Calculated properties

## elpasolite ScNaRb2F6
HSE06 results
calculated band gap: 9.19 eV

## Cr3Rb4Cl10 [P-1]
r2SCAN+U+rVV10 results
remark: the magnetic order is undecided
magnetic moment: 0.24 μB/atom

## LuYPt2In [P42/mnm]
r2SCAN results
magnetic moment: 0.00 μB/atom

## Mn6NdGe6 [P6/mmm]
r2SCAN results
remark: 4f moments left out; the magnetic order is undecided
magnetic moment: 0.00 μB/atom